orthorhombic intermetallic AuAg4In(100) surface (No. 65), t_film = 8.2 Å | DFT (LDA) (remark: doubtful) | density of electronic states g(E) within roughly 0.2 eV on either side of the Fermi level 0.315 states/eV per atom
NiAuSn2 (Pmmn), (001) surface, 9.0 Å film | DFT-PBEsol | surface formation energy 0.90 J m-2
tetragonal BaSr2Sc2O6 (barium strontium scandium oxide) (No. 139), Mg_Sr center, on 1 of 6 sublattice sites | r²SCAN+D3(BJ) (remark: doubtful: it includes the strain energy of another functional's geometry) | substitution energy E_sub 2.18 eV
monoclinic Ga6 P5 Sb1(010) surface (No. 8), t_film = 17.6 Å | HISS | theoretical band gap 1.18 eV
monoclinic InGa4Al3As8 (indium gallium aluminum arsenide) (No. 6), Sn_Al center (site 1 of 3), on 1 of 6 sublattice sites | DFT-r2SCAN | unit-cell edge length a 7.056 angstrom | b lattice parameter 4.100 angstrom | lattice constant c 13.50 angstrom | mean dopant-site bond length (CN = 4) 2.627 angstrom | lattice volume change on a per-atom basis 2.457 %
L11 PtCu, Sn_Pt center, x_Sn = 25% | r²SCAN+SOC | density of electronic states g(E) within roughly 0.4 eV on either side of the Fermi level 0.314 states/eV per atom
trigonal Br1 Sb1 Te1 (No. 156), 2D sheet, 2-layer slab | r²SCAN+D3(BJ) (remark: doubtful) | E_vac − E_CBM 5.73 eV
hexagonal C3 Hf2 Si1 W2 (No. 194), P_C center (next to 6 W), x_P = 16.7% | LAK | density of electronic states g(E) within roughly 0.4 eV on either side of the Fermi level 0.361 states/eV per atom
trigonal intermetallic Ti2Co4Al3 (No. 164) | DFT-r2SCAN | density of electronic states g(E) within roughly 0.4 eV on either side of the Fermi level 0.408 states/eV per atom | spin polarization near E_F 30.36 % | highest spin moment of any atom 1.297 μ_B
wurtzite AlN (No. 186), Se_N center, on 1 of 24 sublattice sites | DFT-r2SCAN | unit-cell edge length a 3.142 angstrom | lattice constant c 5.062 angstrom | mean dopant-site bond length (CN = 4) 2.321 angstrom | lattice volume change on a per-atom basis 4.024 %
hexagonal C1 Hf2 Si1(11-20) surface (No. 194), t_film = 4.9 Å | HISS | density of electronic states g(E) within roughly 0.2 eV on either side of the Fermi level 0.526 states/eV per atom
tetragonal intermetallic BaPt2Zn2 (No. 139) | DFT-PBEsol | density of electronic states g(E) within roughly 0.4 eV on either side of the Fermi level 0.375 states/eV per atom